Calculated properties

o-HfO2 (Pca2_1), La at the Hf position neighboring La at the Hf position (La(Hf)–La(Hf)), minimum-energy configuration at every charge state by hybrid DFT (HSE06) (remark: not checked against measurements) => lowest eigenvalue of the elastic dipole tensor in charge state 0 (positive for lattice expansion) 29.5 eV, second-largest principal component of the elastic dipole tensor for charge state 0 (positive if the defect expands the lattice) 36.7 eV, largest principal value of the elastic dipole tensor in charge state 0 (positive for lattice expansion) 47.7 eV
C (Fd-3m), substitutional O neighboring substitutional Mg (O(C)–Mg(C)), minimum-energy configuration at every charge state by DD-r2SCAN => min eig(P_ij), elastic dipole tensor, q = -1, E_F − E_VBM = 0 (positive for expansion) 23.8 eV, intermediate principal value of the force dipole tensor (elastic dipole, positive for dilation of the crystal) in the -1 charge state, E_F at the valence band top 30.8 eV, P_max(q = -1, E_F = E_VBM), largest eigenvalue of the elastic dipole tensor (positive = expansion) 53.6 eV
zinc blende ZnSe (F-43m), Se vacancy neighboring Li at the Zn position (V(Se)–Li(Zn)), minimum-energy configuration at every charge state by DFT (r2SCAN) (remark: not checked against measurements) => min eig(P_ij), elastic dipole tensor, q = -1, E_F − E_VBM = 0 (positive for expansion) -12.0 eV, intermediate principal value of the force dipole tensor (elastic dipole, positive for dilation of the crystal) in the -1 charge state, E_F at the valence band top -6.8 eV, P_max(q = -1, E_F = E_VBM), largest eigenvalue of the elastic dipole tensor (positive = expansion) -5.2 eV
diamond cubic Si, substitutional Pt neighboring substitutional B (Pt(Si)–B(Si)), minimum-energy configuration at every charge state by DFT (r2SCAN) => min eig(P_ij), elastic dipole tensor, q = -1, E_F − E_VBM = 0 (positive for expansion) -17.7 eV, intermediate principal value of the force dipole tensor (elastic dipole, positive for dilation of the crystal) in the -1 charge state, E_F at the valence band top -17.7 eV, P_max(q = -1, E_F = E_VBM), largest eigenvalue of the elastic dipole tensor (positive = expansion) -3.6 eV
wurtzite ZnO, technetium dopant on a zinc site, in its lowest form at each charge by DD-r2SCAN (remark: the spin is unsure; not checked against measurements) => min eig(P_ij), elastic dipole tensor, q = +2, E_F − E_VBM = 0 (positive for expansion) 5.8 eV, intermediate principal value of the force dipole tensor (elastic dipole, positive for dilation of the crystal) in the +2 charge state, E_F at the valence band top 12.0 eV, P_max(q = +2, E_F = E_VBM), largest eigenvalue of the elastic dipole tensor (positive = expansion) 12.8 eV
bixbyite In2O3 (Ia-3), Zn at the In position neighboring Sn at the In position (Zn(In)–Sn(In)), minimum-energy configuration at every charge state by hybrid DFT (HSE06) (remark: not checked against measurements) => lowest eigenvalue of the elastic dipole tensor in charge state 0 (positive for lattice expansion) -7.9 eV, second-largest principal component of the elastic dipole tensor for charge state 0 (positive if the defect expands the lattice) -6.1 eV, largest principal value of the elastic dipole tensor in charge state 0 (positive for lattice expansion) -4.8 eV
beta-Ga2O3 (C2/m), Sn at the Ga position neighboring Fe at the Ga position (Sn(Ga)–Fe(Ga)), minimum-energy configuration at every charge state by DD-r2SCAN (remark: the supercell may bias an open shell's anisotropy; not checked against measurements) => min eig(P_ij), elastic dipole tensor, q = +1, E_F − E_VBM = 0 (positive for expansion) 8.7 eV, intermediate principal value of the force dipole tensor (elastic dipole, positive for dilation of the crystal) in the +1 charge state, E_F at the valence band top 10.7 eV, P_max(q = +1, E_F = E_VBM), largest eigenvalue of the elastic dipole tensor (positive = expansion) 10.9 eV
β-Si3N4, Mg at the Si position neighboring C at the N position (Mg(Si)–C(N)), minimum-energy configuration at every charge state by DFT (r2SCAN) (remark: the pair may not be bound; the supercell may bias an open shell's anisotropy; not checked against measurements) => min eig(P_ij), elastic dipole tensor, q = -2, E_F − E_VBM = 0 (positive for expansion) 15.5 eV, intermediate principal value of the force dipole tensor (elastic dipole, positive for dilation of the crystal) in the -2 charge state, E_F at the valence band top 21.9 eV, P_max(q = -2, E_F = E_VBM), largest eigenvalue of the elastic dipole tensor (positive = expansion) 27.8 eV
α-GaN, Ga vacancy neighboring S at the N position (V(Ga)–S(N)), minimum-energy configuration at every charge state by hybrid DFT (HSE06) (remark: not checked against measurements) => lowest eigenvalue of the elastic dipole tensor in charge state 0 (positive for lattice expansion) 7.8 eV, second-largest principal component of the elastic dipole tensor for charge state 0 (positive if the defect expands the lattice) 12.6 eV, largest principal value of the elastic dipole tensor in charge state 0 (positive for lattice expansion) 14.6 eV
cubic Y2O3 (Ia-3), Ge on Y's site next to interstitial H, in its lowest form at each charge by DD-r2SCAN (remark: not checked against measurements) => lowest eigenvalue of the elastic dipole tensor in charge state 0 (positive for lattice expansion) 4.1 eV, second-largest principal component of the elastic dipole tensor for charge state 0 (positive if the defect expands the lattice) 7.0 eV, largest principal value of the elastic dipole tensor in charge state 0 (positive for lattice expansion) 9.7 eV
3C-SiC (F-43m), S on Si's site next to a vacancy of Si, in the lowest form on its migration path by hybrid DFT (HSE06) (remark: not checked against measurements) => min eig(P_ij), elastic dipole tensor, q = +1, E_F − E_VBM = 0 (positive for expansion) -34.7 eV, intermediate principal value of the force dipole tensor (elastic dipole, positive for dilation of the crystal) in the +1 charge state, E_F at the valence band top -7.3 eV, P_max(q = +1, E_F = E_VBM), largest eigenvalue of the elastic dipole tensor (positive = expansion) 1.0 eV
zinc-blende InP (F-43m), Be on In's site next to O on P's site, in its lowest form at each charge by hybrid DFT (HSE06) => min eig(P_ij), elastic dipole tensor, q = +2, E_F − E_VBM = 0 (positive for expansion) 4.3 eV, intermediate principal value of the force dipole tensor (elastic dipole, positive for dilation of the crystal) in the +2 charge state, E_F at the valence band top 6.5 eV, P_max(q = +2, E_F = E_VBM), largest eigenvalue of the elastic dipole tensor (positive = expansion) 10.8 eV
sinoite (Si2N2O), P interstitial defect (P(i)), lowest-energy state along the hop path by DFT (r2SCAN) (remark: not checked against measurements) => min eig(P_ij), elastic dipole tensor, q = +1, E_F − E_VBM = 0 (positive for expansion) 0.0 eV, intermediate principal value of the force dipole tensor (elastic dipole, positive for dilation of the crystal) in the +1 charge state, E_F at the valence band top 3.9 eV, P_max(q = +1, E_F = E_VBM), largest eigenvalue of the elastic dipole tensor (positive = expansion) 9.7 eV
HfSiO4 (I4_1/amd), Ti at the Hf position neighboring N at the O position (Ti(Hf)–N(O)), minimum-energy configuration at every charge state by hybrid DFT (HSE06) (remark: not checked against measurements) => min eig(P_ij), elastic dipole tensor, q = -1, E_F − E_VBM = 0 (positive for expansion) -5.2 eV, intermediate principal value of the force dipole tensor (elastic dipole, positive for dilation of the crystal) in the -1 charge state, E_F at the valence band top -4.1 eV, P_max(q = -1, E_F = E_VBM), largest eigenvalue of the elastic dipole tensor (positive = expansion) 0.6 eV
α-Al2O3 (R-3c), Zr at the Al position neighboring Zn at the Al position (Zr(Al)–Zn(Al)), minimum-energy configuration at every charge state by hybrid DFT (HSE06) (remark: not checked against measurements) => lowest eigenvalue of the elastic dipole tensor in charge state 0 (positive for lattice expansion) 21.5 eV, second-largest principal component of the elastic dipole tensor for charge state 0 (positive if the defect expands the lattice) 28.0 eV, largest principal value of the elastic dipole tensor in charge state 0 (positive for lattice expansion) 28.0 eV
rutile SnO2, Zn at the Sn position neighboring F at the O position (Zn(Sn)–F(O)), minimum-energy configuration at every charge state by HSEsol (remark: the supercell may bias an open shell's anisotropy; not checked against measurements) => lowest eigenvalue of the elastic dipole tensor in charge state 0 (positive for lattice expansion) -5.3 eV, second-largest principal component of the elastic dipole tensor for charge state 0 (positive if the defect expands the lattice) 1.2 eV, largest principal value of the elastic dipole tensor in charge state 0 (positive for lattice expansion) 10.9 eV
zinc blende GaAs, Si at the Ga position neighboring O at the As position (Si(Ga)–O(As)), minimum-energy configuration at every charge state by hybrid DFT (HSE06) => min eig(P_ij), elastic dipole tensor, q = +2, E_F − E_VBM = 0 (positive for expansion) -8.1 eV, intermediate principal value of the force dipole tensor (elastic dipole, positive for dilation of the crystal) in the +2 charge state, E_F at the valence band top 2.4 eV, P_max(q = +2, E_F = E_VBM), largest eigenvalue of the elastic dipole tensor (positive = expansion) 3.2 eV
HfZrO4 (Pc), W at the Hf position neighboring C at the O position (W(Hf)–C(O)), atomically ordered alloy, global-minimum geometry for each charge state q by DD-r2SCAN (remark: not checked against measurements) => lowest eigenvalue of the elastic dipole tensor in charge state 0 (positive for lattice expansion) -4.5 eV, second-largest principal component of the elastic dipole tensor for charge state 0 (positive if the defect expands the lattice) -0.6 eV, largest principal value of the elastic dipole tensor in charge state 0 (positive for lattice expansion) 4.0 eV
alpha-quartz SiO2 (P3221), Mg on Si's site next to interstitial Li, in its lowest form at each charge by HSEsol (remark: not checked against measurements) => min eig(P_ij), elastic dipole tensor, q = -1, E_F − E_VBM = 0 (positive for expansion) 1.7 eV, intermediate principal value of the force dipole tensor (elastic dipole, positive for dilation of the crystal) in the -1 charge state, E_F at the valence band top 1.7 eV, P_max(q = -1, E_F = E_VBM), largest eigenvalue of the elastic dipole tensor (positive = expansion) 10.4 eV
wurtzite AlN, Li at the Al position neighboring Li at the Al position (Li(Al)–Li(Al)), minimum-energy configuration at every charge state by DFT (r2SCAN) (remark: the pair may not be bound; not checked against measurements) => min eig(P_ij), elastic dipole tensor, q = -3, E_F − E_VBM = 0 (positive for expansion) -12.2 eV, intermediate principal value of the force dipole tensor (elastic dipole, positive for dilation of the crystal) in the -3 charge state, E_F at the valence band top 23.4 eV, P_max(q = -3, E_F = E_VBM), largest eigenvalue of the elastic dipole tensor (positive = expansion) 23.8 eV
zircon-type ZrSiO4, P at the Si position neighboring P at the Si position (P(Si)–P(Si)), minimum-energy configuration at every charge state by DD-r2SCAN (remark: not checked against measurements) => lowest eigenvalue of the elastic dipole tensor in charge state 0 (positive for lattice expansion) 2.6 eV, second-largest principal component of the elastic dipole tensor for charge state 0 (positive if the defect expands the lattice) 3.9 eV, largest principal value of the elastic dipole tensor in charge state 0 (positive for lattice expansion) 7.4 eV
monoclinic ZrO2 (P2_1/c), Si at the Zr position neighboring Cl at the O position (Si(Zr)–Cl(O)), minimum-energy configuration at every charge state by DFT (r2SCAN) (remark: not checked against measurements) => min eig(P_ij), elastic dipole tensor, q = -1, E_F − E_VBM = 0 (positive for expansion) 2.5 eV, intermediate principal value of the force dipole tensor (elastic dipole, positive for dilation of the crystal) in the -1 charge state, E_F at the valence band top 6.7 eV, P_max(q = -1, E_F = E_VBM), largest eigenvalue of the elastic dipole tensor (positive = expansion) 11.8 eV
CuAu-type InGaAs2, As vacancy neighboring Zn at the Ga position (V(As)–Zn(Ga)), atomically ordered alloy, global-minimum geometry for each charge state q by DFT (r2SCAN) (remark: not checked against measurements) => lowest eigenvalue of the elastic dipole tensor in charge state 0 (positive for lattice expansion) -12.1 eV, second-largest principal component of the elastic dipole tensor for charge state 0 (positive if the defect expands the lattice) -3.6 eV, largest principal value of the elastic dipole tensor in charge state 0 (positive for lattice expansion) 0.8 eV
cubic BN, Si at the B position neighboring Be at the B position (Si(B)–Be(B)), minimum-energy configuration at every charge state by hybrid DFT (HSE06) (remark: not checked against measurements) => lowest eigenvalue of the elastic dipole tensor in charge state 0 (positive for lattice expansion) 21.1 eV, second-largest principal component of the elastic dipole tensor for charge state 0 (positive if the defect expands the lattice) 23.0 eV, largest principal value of the elastic dipole tensor in charge state 0 (positive for lattice expansion) 24.2 eV
hexagonal La2O3 (P-3m1), F on O's site next to Zr on La's site, in its lowest form at each charge by DD-r2SCAN (remark: not checked against measurements) => lowest eigenvalue of the elastic dipole tensor in charge state 0 (positive for lattice expansion) -3.7 eV, second-largest principal component of the elastic dipole tensor for charge state 0 (positive if the defect expands the lattice) 0.2 eV, largest principal value of the elastic dipole tensor in charge state 0 (positive for lattice expansion) 2.6 eV
cubic BAs (F-43m), Si on B's site next to Si on B's site, in its lowest form at each charge by DFT (r2SCAN) (remark: the pair may not be bound; not checked against measurements) => min eig(P_ij), elastic dipole tensor, q = +1, E_F − E_VBM = 0 (positive for expansion) 19.8 eV, intermediate principal value of the force dipole tensor (elastic dipole, positive for dilation of the crystal) in the +1 charge state, E_F at the valence band top 25.8 eV, P_max(q = +1, E_F = E_VBM), largest eigenvalue of the elastic dipole tensor (positive = expansion) 26.1 eV
diamond-cubic Ge (Fd-3m), F interstitial defect neighboring substitutional Si (F(i)–Si(Ge)), minimum-energy configuration at every charge state by hybrid DFT (HSE06) => min eig(P_ij), elastic dipole tensor, q = -1, E_F − E_VBM = 0 (positive for expansion) -0.2 eV, intermediate principal value of the force dipole tensor (elastic dipole, positive for dilation of the crystal) in the -1 charge state, E_F at the valence band top 2.8 eV, P_max(q = -1, E_F = E_VBM), largest eigenvalue of the elastic dipole tensor (positive = expansion) 2.8 eV
bixbyite Sc2O3, Sc vacancy neighboring Ca at the Sc position (V(Sc)–Ca(Sc)), lowest-energy state along the hop path by hybrid DFT (HSE06) (remark: the pair may not be bound; a rival form or path lies close; not checked against measurements) => min eig(P_ij), elastic dipole tensor, q = -4, E_F − E_VBM = 0 (positive for expansion) 19.0 eV, intermediate principal value of the force dipole tensor (elastic dipole, positive for dilation of the crystal) in the -4 charge state, E_F at the valence band top 21.8 eV, P_max(q = -4, E_F = E_VBM), largest eigenvalue of the elastic dipole tensor (positive = expansion) 30.0 eV
anatase TiO2 (I4_1/amd), O vacancy neighboring S at the O position (V(O)–S(O)), lowest-energy state along the hop path by DFT (r2SCAN) (remark: a rival form or path lies close; not checked against measurements) => min eig(P_ij), elastic dipole tensor, q = +2, E_F − E_VBM = 0 (positive for expansion) 10.1 eV, intermediate principal value of the force dipole tensor (elastic dipole, positive for dilation of the crystal) in the +2 charge state, E_F at the valence band top 15.4 eV, P_max(q = +2, E_F = E_VBM), largest eigenvalue of the elastic dipole tensor (positive = expansion) 18.0 eV